DFT results

compound	space group	theory	remark	mixing energy relative to GeSiN2O and GeCN2O in the Cc structure [meV per atom]
Ge2SiCN4O2	P1	r2SCAN	doubtful: it includes the strain energy of another functional's geometry	27.95